{"formula": "SiGe(110) covered by tetragonal MoO2(100)", "xc": "r2SCAN+rVV10", "shortest interatomic distance across the interface [Å]": 1.66, "interface dipole (ID) [eV]": 1.76}
{"formula": "Pb2ZrTiO6(110) [perovskite (100)] covered by tetragonal PbTiO3(100)", "xc": "r2SCAN+rVV10", "ideal work of separation [J/m2]": 2.43, "shortest interatomic distance across the interface [Å]": 2.00, "interface dipole (ID) [eV]": 0.30}